Task: estimate the HSE06 on r2SCAN geometries result for an O atom (bonded to 2 In and 1 Ga; to 3 In and 1 Ga without the defect; 2.55 Å from the defect) at interstitial H (charge -1; as H on metal; nearest metals In at 1.7 Å, In at 2.7 Å, In at 2.9 Å, In at 3.3 Å and In at 3.4 Å) in amorphous indium gallium oxide with an atomic In:Ga ratio of 2:1 (remark: such values missed their lab check; a learned potential made the glass; usually not the lowest form at this charge; includes a lasting rearrangement of the glass).
Answer: quadrupole coupling C_Q of ¹⁷O -4.91 MHz

Q: What does DFT-r2SCAN give for vacancy-mediated migration of Ag in hafnium(IV) carbide (space group Fm$\bar{3}$m) (C-site substitutional–vacancy pair, vacancy also on the C site) (remark: this method missed its lab check)?
A: The activation energy of diffusion at a fixed vacancy concentration is 3.77 eV.

Task: estimate the DFT-HSE06 result for substitutional Ti on the Zn site in zincblende zinc monosulfide (lowest-energy configuration for each charge state) (remark: not checked against measurements).
Answer: isotropic principal value of the elastic dipole (positive if it expands the crystal) (charge 0) 3.5 eV

Task: estimate the r2SCAN+rVV10 result for (Zn, W)-codoped t-Hf$_{0.5}$Zr$_{0.5}$O$_2$ (P42/nmc) with dopants on 6.25% and 6.25% of cation sites, respectively (stress-free, Hf$_{14}$Zr$_{14}$Zn$_2$W$_2$O$_{64}$ SQS supercell, one configuration) (remark: the tetragonal cell is distorted, and is tetragonal only on average).
Answer: effective coordination number of Zn 4.2, mean bond length of Zn 2.013 Å, effective coordination number of Hf 6.2, mean bond length of Hf 2.120 Å, effective coordination number of Zr 6.3 and mean bond length of Zr 2.133 Å